{"formula": "monoclinic hafnia", "sg": "#14", "case": "Tc-for-Hf substitution, spin magnetic moments of 0 and 1 μB in charge states +3 and +2, respectively", "xc": "r2SCAN meta-GGA", "remark": "such values missed their lab check", "Franck–Condon shift dFC in charge state +3, from the geometry of charge state +2 [eV]": 0.64, "SHR in charge state +3, from the geometry of charge state +2": 15, "effective vibrational energy ħΩ of the charge +3 state along the +3/+2 configuration coordinate [meV]": 31, "Franck–Condon shift dFC in charge state +2, from the geometry of charge state +3 [eV]": 0.76, "SHR in charge state +2, from the geometry of charge state +3": 18, "effective vibrational energy ħΩ of the charge +2 state along the +3/+2 configuration coordinate [meV]": 33}
{"formula": "beta-Si3N4", "sg": "P63/m", "case": "point defect Rh(Si), net spin 3 μB at charge -2 and 2 μB at charge -3, in a metastable form at charge -3", "xc": "DD-r2SCAN", "remark": "one charge is never the lowest (negative U); such values missed their lab check", "Franck–Condon shift dFC in charge state -2, from the geometry of charge state -3 [eV]": 0.79, "SHR in charge state -2, from the geometry of charge state -3": 25, "effective vibrational energy ħΩ of the charge -2 state along the -2/-3 configuration coordinate [meV]": 25, "Franck–Condon shift dFC in charge state -3, from the geometry of charge state -2 [eV]": 0.70, "SHR in charge state -3, from the geometry of charge state -2": 23, "effective vibrational energy ħΩ of the charge -3 state along the -2/-3 configuration coordinate [meV]": 23}
{"formula": "diamond cubic Si", "sg": "Fd-3m", "case": "interstitial Zn, net spin 0 μB at charge +2 and 1 μB at charge +1", "xc": "r2SCAN meta-GGA", "remark": "such values missed their lab check", "Franck–Condon shift dFC in charge state +2, from the geometry of charge state +1 [eV]": 0.01, "SHR in charge state +2, from the geometry of charge state +1": 0.32, "effective vibrational energy ħΩ of the charge +2 state along the +2/+1 configuration coordinate [meV]": 33, "Franck–Condon shift dFC in charge state +1, from the geometry of charge state +2 [eV]": 0.01, "SHR in charge state +1, from the geometry of charge state +2": 0.32, "effective vibrational energy ħΩ of the charge +1 state along the +2/+1 configuration coordinate [meV]": 33}